Q: What does PBE0-D3(BJ) give for gaseous HfF4(py) (py: pyridine)?
A: The shortest Hf–F bond distance between the central atom and a ligand is 1.904 Å, the largest Hf-F separation between central Hf and a ligand F is 1.915 Å, the Hf-L bond length (L bound through N) is 2.411 Å, the intrinsic atomic orbital charge on the central Hf is 1.90 e and the Bader charge of the central Hf atom is 2.82 e.

Task: estimate the ωB97X-D3(BJ) result for gaseous HfF4(PH3) (name: tetrafluoro(phosphine)hafnium).
Answer: shortest distance from the central hafnium atom to a ligand fluorine atom 1.913 Å, largest Hf–F separation between centre and ligand 1.924 Å, distance between Hf and P 2.870 Å, minimum bond angle θ(F–Hf–F) 101 deg, maximum F-Hf-F angle 116 deg and smallest fluorine–hafnium–phosphorus angle 79 deg

Task: estimate the ωB97X-D3(BJ) result for gaseous HfF4(OH2)⁻ (doublet, in loosely held pieces, anion of: aquatetrafluorohafnium).
Answer: minimum internuclear distance r$_{min}$(Hf–F) 1.973 Å and distance between Hf and O 3.933 Å

Task: estimate the PBE0-D3(BJ) result for gaseous HfF4(CO).
Answer: shortest Hf–F bond distance between the central atom and a ligand 1.889 Å, largest Hf-F separation between central Hf and a ligand F 1.900 Å, Hf-L bond length (L bound through C) 2.683 Å, intrinsic atomic orbital charge on the central Hf 1.89 e and Bader charge of the central Hf atom 2.81 e

Task: estimate the ωB97X-D3(BJ) result for gaseous HfF4(py)⁺ (doublet, in loosely held pieces, cation of: tetrafluoro(pyridine)hafnium).
Answer: minimum internuclear distance r$_{min}$(Hf–F) 1.889 Å and distance between Hf and N 3.762 Å

Task: estimate the ωB97X-D3(BJ) result for gaseous HfF4(OH2)⁺ (doublet, in loosely held pieces, cation of: aquatetrafluorohafnium) (remark: DFT may falsely share the charge between the ion's pieces).
Answer: minimum internuclear distance r$_{min}$(Hf–F) 1.872 Å and distance between Hf and O 4.390 Å

Q: What does ωB97X-D3(BJ) give for gaseous HfF4(AsH3) (name: (arsine)tetrafluorohafnium)?
A: The shortest distance from the central hafnium atom to a ligand fluorine atom is 1.912 Å, the largest Hf–F separation between centre and ligand is 1.922 Å, the distance between Hf and As is 2.939 Å, the smallest arsenic–hafnium–fluorine angle is 78 deg, the widest As–Hf–F angle is 180 deg and the minimum bond angle θ(F–Hf–F) is 101 deg.